Simulation summary

Calculations on [Co(SO₄)₂(H₂O)₄]⁻(aq) (octahedral, singlet, ligand bound by 2 sulfuryl O; ligand, in any protonation state: sulfate) with B3LYP-D4/C-PCM with 12 explicit outer waters yield a mean Co–ligand bond length via the sulfuryl O donors of 1.902 angstrom, an average Co–OH₂ bond length of 1.925 angstrom, a hydrogen-bond number NHB (donor: solute, acceptor: outer waters) of 4 and a number of solute–outer water hydrogen bonds with the solute as acceptor of 9.